Calculated properties

* KNO2 (Cm, no. 8): MGGAC theoretical band gap 3.1 eV